Formula & Symmetry & Case & Functional & Remark & Result \\
\hline
monoclinic YPb2SbO6 & C2/m, monoclinic & +3% shear deformation between [001] and [010] & MACE-MPA-0 (machine-learned potential) & - & lowest ω_opt(Γ) (< 0 if imaginary) -38.66 cm⁻¹ \\
orthorhombic Cu2GeSSe2 & Cmc21, orthorhombic & ε_biax = +2.4% in the (010) plane & DFT (PBEsol) & - & E_strain 9.290 meV per atom; mean in-plane stress σ_∥ (positive = tensile) 3.019 GPa \\
tetragonal BaCrNiAs2 & I-4m2, tetragonal & - & TASK & doubtful & electronic DOS in a window of about ±0.2 eV centered on the Fermi energy 0.457 states/eV per atom; spin polarization around the Fermi energy 99.66 %; maximum local spin moment 3.387 μB \\
monoclinic Ga5Al3Sb7As & Pm, monoclinic & - & PET-OMAD-S (machine-learned potential) & - & isotropic shear modulus μ (Hill approximation) 28.44 GPa; Young's modulus E in the Hill approximation 71.93 GPa; maximum phonon frequency at Γ (simulation cell) 328.8 cm⁻¹; mixing enthalpy with respect to Amm2 Ga5Al3Sb8 and Amm2 Ga5Al3As8 14.68 meV per atom; VRH Poisson's ratio 0.265; empirically estimated Vickers hardness 4.294 GPa \\
orthorhombic La2Pd3 & Immm, orthorhombic & - & MACE-MPA-0 (machine-learned potential) & - & isotropic shear modulus μ (Hill approximation) 9.24 GPa; Young's modulus E in the Hill approximation 26.41 GPa; VRH Poisson's ratio 0.428; longitudinal sound velocity v_l (polycrystalline) 2.942 km/s; speed of sound (shear waves, polycrystal) 1.041 km/s; Θ_D (elastic) 123.4 K \\
rhombohedral WMoO6 & R3m, rhombohedral & pressurized to 2 GPa & DFT (PBEsol) & without LO-TO splitting & top zone-centre optical mode 1055 cm⁻¹ \\
HfPtZn4 & P6/mmm & - & MACE-MPA-0 (machine-learned potential) & - & isotropic shear modulus μ (Hill approximation) 46.35 GPa; Young's modulus E in the Hill approximation 123.9 GPa; elastic modulus C11 214.4 GPa; elastic modulus C12 92.06 GPa; elastic modulus C13 84.97 GPa; elastic modulus C33 186.0 GPa \\
tetragonal AgNi2AlO4 & I-42m, tetragonal & - & r²SCAN+rVV10 & - & net spin moment 0.5 μB per atom \\
monoclinic Bi2InO4F & C2/m, monoclinic & - & DFT (PBEsol) & - & ε_s 37 \\
orthorhombic In4GaAsSb4 & Imm2, orthorhombic & - & DFT (LDA) & - & atomic volume 31 Å^3/atom \\
In2GaAl2P5 & I-4m2 & - & r²SCAN+D3(BJ)-ATM & - & one-third of the trace of the high-frequency dielectric tensor 8.586; n_avg (long-wavelength limit, mean over directions) 2.930 \\
orthorhombic SrCaAl4Pt2Pb2 & Amm2, orthorhombic & - & HISS & - & longitudinal sound velocity v_l (polycrystalline) 3.967 km/s; speed of sound (shear waves, polycrystal) 2.144 km/s; Θ_D (elastic) 253.7 K \\
orthorhombic Li3Ti3Ir3Sn2Si & Imm2, orthorhombic & - & r²SCAN+D3(BJ)-ATM & - & formation enthalpy -0.8 eV/atom \\
trigonal In5AlAs3Bi3 & P3m1, trigonal & -3% strain along the [11-20] axis, no transverse cell relaxation & DFT (PBEsol) & - & calculated bandgap 0.0 eV \\
tetragonal Cd2Hg2ZnS5 & I-4m2, tetragonal & - & Stillinger-Weber (force field) & - & B_0 69 GPa \\
trigonal Cs2SnH6 & P-3m1, trigonal & - & hybrid DFT (HSE06) & - & calculated min. direct gap 2.602 eV; direction-averaged hole mass m_h (harmonic mean) 1.115 m₀; isotropic shear modulus μ (Hill approximation) 8.37 GPa; Young's modulus E in the Hill approximation 20.61 GPa; elastic modulus C11 33.56 GPa; elastic modulus C12 9.60 GPa \\
tetragonal MgSn8 & I4/mmm, tetragonal & - & DFT (r2SCAN) & without LO-TO splitting & top zone-centre optical mode 168 cm⁻¹ \\
tetragonal K2TeBr4I2 & I4/m, tetragonal & - & HISS & - & calculated bandgap 2.6 eV \\
triclinic BeZnI3Br & P1, triclinic & - & HSE06+D3 & - & calculated bandgap 4.6 eV \\
rhombohedral BiAlO3 & R3c & +0.8% biaxial strain in the (11-20) plane & DFT (PBEsol) & - & lowest ω_opt(Γ) (< 0 if imaginary) 78.82 cm⁻¹; one-third of the trace of the high-frequency dielectric tensor 6.132; n_avg (long-wavelength limit, mean over directions) 2.476 \\
orthorhombic TiNi5 & Cmmm, orthorhombic & - & EAM (force field) & without LO-TO splitting & top zone-centre optical mode 342 cm⁻¹ \\
trigonal GaAl2P3 & P3m1, trigonal & uniaxially strained by -0.8% along [0001] & DFT (PBEsol) & - & atomic volume 20 Å^3/atom \\
tetragonal Pt4Ni6LiAu & I4/mmm, tetragonal & - & DFT (PBEsol) & - & electronic DOS in a window of about ±0.4 eV centered on the Fermi energy 1.339 states/eV per atom; spin polarization around the Fermi energy -35.20 %; isotropic shear modulus μ (Hill approximation) 92.86 GPa; Young's modulus E in the Hill approximation 242.1 GPa; elastic modulus C11 310.1 GPa; elastic modulus C12 167.2 GPa \\
trigonal ReMo3S4Se2Te2 & P3m1, trigonal & - & HSE06+D3(BJ) & - & electronic DOS in a window of about ±0.4 eV centered on the Fermi energy 0.179 states/eV per atom \\